Simulation summary

Mg3CoO4 (R-3m), temperature: 300 by r2SCAN+U => relative weight of four-phonon processes in the scattering of heat-conducting phonons at room temperature (r2SCAN+U Boltzmann transport) 7.0 %, mean free path at which the normalized cumulative κph reaches 0.5 at room temperature in r²SCAN+U BTE calculations 24.0 nm, enhancement of lattice thermal conductivity by isotopic purification at room temperature (r2SCAN+U) 5.1 %
NiGaAlO4 (Imma), temperature: 300 by r2SCAN+U+rVV10 => relative weight of four-phonon processes in the scattering of heat-conducting phonons at room temperature (r2SCAN+U Boltzmann transport) 2.2 %, mean free path at which the normalized cumulative κph reaches 0.5 at room temperature in r²SCAN+U BTE calculations 178.8 nm
Tm9Cr3Sb4O28 (P2), temperature: 300 by r2SCAN+U => relative weight of four-phonon processes in the scattering of heat-conducting phonons at room temperature (r2SCAN+U Boltzmann transport) 22.9 %, mean free path at which the normalized cumulative κph reaches 0.5 at room temperature in r²SCAN+U BTE calculations 23.0 nm
CuO (C2/c), temperature: 300 by r2SCAN+U => relative weight of four-phonon processes in the scattering of heat-conducting phonons at room temperature (r2SCAN+U Boltzmann transport) 7.2 %, mean free path at which the normalized cumulative κph reaches 0.5 at room temperature in r²SCAN+U BTE calculations 84.0 nm, enhancement of lattice thermal conductivity by isotopic purification at room temperature (r2SCAN+U) 3.6 %